First-principles data

Within HSE06@PBE, the (100) surface of HfO2 (P42/nmc) (3.6 Å film) is found to have a CBM depth below vacuum of 1.74 eV. In the lab, HfO2 (phase not stated) shows an electron affinity of 2.7 eV.
Pb substituting for In (site 3 of 4) in In4GaSb5 (Cm) (1 in 12) was studied in DFT-PBEsol, where its unit cell dimension a equals 7.915 angstrom, its lattice constant b equals 4.568 angstrom, its length of lattice vector c equals 18.93 angstrom, its doped-site bond distance d_avg, averaged over the 4 nearest neighbours equals 2.945 angstrom and its relative change in volume per atom equals 1.377 %.
Li2AlInTe4 (I-4) was studied in WC (remark: doubtful: it includes the strain energy of another functional's geometry), where its mixing energy relative to LiInTe2 and LiAlTe2 in the I-42d structure equals -0.878 meV atom⁻¹.
Within DFT-PBE, Cu2AgTeS3Cl (#8) is found to have an E_f of -0.22 eV atom⁻¹.
Within DFT-PBEsol, a sheet of ZrPt3Se8 is found to have a CBM depth below vacuum of 4.92 eV.
an ordered Ga0.4Al0.6P0.2Sb0.8(11-20) slab (#160) (6.4 Å film) was studied in DFT-PBEsol, where its ionisation energy equals 4.93 eV.
Within PET-MAD-S 1.6 (machine-learned potential), a Cd2PI(11-20) slab (#160) (8.7 Å film) is found to have a specific surface energy of 0.27 J/m².
Hf2SiGeO8 (Fmm2) was studied in DFT-r2SCAN, where its theoretical Eg equals 4.91 eV.
MgCdZn2O4 (P3m1) was studied in DFT-PBE, where its wavenumber of the lowest-lying optical phonon at the Brillouin zone centre (negative if imaginary) equals 48.30 cm^-1.
a chalcopyrite copper indium sulfide(110) slab (#122) (9.7 Å film) was studied in DFT-PBEsol, where its CBM depth below vacuum equals 4.47 eV. As measured, CuInS2 (chalcopyrite, I-42d) has an electron affinity of 4.04 eV.
In substituting for Ge (site 2 of 3) in Ge3Bi2Te6 (Cm) (1 in 9) was studied in rVV10, where its ΔE_sub equals -0.34 eV.
Within SevenNet-0 (machine-learned potential), KNa2CoF6 (#225) is found to have a V/N of 16.1 Å³ per atom.